Calculated properties

Ge2 Rh3 Sc3 Si1 in P-62m, no. 189 by r²SCAN → resistivity times mean free path along worst axis 92.0 ×10⁻¹⁶ Ω m²
FeRh3Pt12 in P4/mmm by r²SCAN → resistivity times mean free path along worst axis 10.2 ×10⁻¹⁶ Ω m², spin polarisation of current 12 %
Fe2 Pd3 in Cmcm, no. 63 by r²SCAN → resistivity times mean free path along worst axis 14.4 ×10⁻¹⁶ Ω m², spin polarisation of current 71 %
Ga4 Mg2 Y1 in C2/c, no. 15 by r²SCAN → resistivity times mean free path along worst axis 31.5 ×10⁻¹⁶ Ω m²
Al1 Hf1 Zn11 in C2/m, no. 12 by r²SCAN → resistivity times mean free path along worst axis 22.2 ×10⁻¹⁶ Ω m²
Ir4 Si10 Tm5 in P4/mbm, no. 127 by r²SCAN → resistivity times mean free path along worst axis 47.4 ×10⁻¹⁶ Ω m²
Al1 Ca2 Zn7 in P-4m2, no. 115 by r²SCAN → resistivity times mean free path along worst axis 15.0 ×10⁻¹⁶ Ω m²
Mn1 P3 Si3 in P2$_{1}$, no. 4 by r²SCAN → resistivity times mean free path along worst axis 329 ×10⁻¹⁶ Ω m², spin polarisation of current -100 %
Co1 Rh5 in P2/m, no. 10 by r²SCAN → resistivity times mean free path along worst axis 9.56 ×10⁻¹⁶ Ω m²
Cr5 Nb1 V4 in P4/mmm, no. 123 by r²SCAN → resistivity times mean free path along worst axis 28.2 ×10⁻¹⁶ Ω m²
CaLa3In4 in P4/mmm by r²SCAN → resistivity times mean free path along worst axis 30.3 ×10⁻¹⁶ Ω m², spin polarisation of current -3 %
C2 Hf2 Nb1 in C2/c, no. 15 by r²SCAN → resistivity times mean free path along worst axis 22.7 ×10⁻¹⁶ Ω m²